DFT results

LaMg9Zn2 in I41/amd by r²SCAN -> worst-axis resistivity scaling figure of merit ρ_0 × λ 29.2 ×10⁻¹⁶ Ω m²
intermetallic Zr₂Ni₂Rh in P4/mbm by r²SCAN -> small-sphere absorption in water over the 400–700 nm range 13 μm²/μm³, small-sphere absorption in water over the 700–1350 nm range 4.9 μm²/μm³